Computed values

According to DD-PBE0 on HSE06 geometries, vanadium (V, which isn't a vacancy) on Zr's site in monoclinic ZrO2 (space group P21/c) (charge 0, spin 1/2, about C1 symmetry, nucleus: Zr with 7 O at 2.07 to 2.28 Å, 3.31 Å from the atom with the most spin) (remark: hardly checked against measurements for such a metal; the isotropic part lacks core polarization) has a ⁹¹Zr anisotropic hyperfine coupling constant b (A∥ = a + 2b) of -0.79 MHz.